Computed values

We ran r2SCAN+rVV10 on the reaction N-AlMe(OiPr)* + NH3 → N-Al(NH2)(OiPr)* + CH4 (co-reactant's ligand exchange; following N-H* + AlMe2(OiPr) → N-AlMe(OiPr)* + CH4; the grafted Al is bonded to one N and two NH2 of the surface) on β-Si3N4(0001) substrate with reactive-site densities of 6.0 NH2/nm² and 6.0 NH/nm² (1.50 nm² simulation cell) and found that its length of the new Al-N bond in the product is 1.85 Å and its length of the new H-N bond in the product is 1.02 Å.